Simulation summary

Q: What does r2SCAN give for L12 Au3Ni (Pm-3m) (remark: doubtful)?
A: The N(E) within ~0.2 eV of EF is 0.742 states/eV per atom and the Fermi-surface average of vF is 4.418 10⁵ m/s.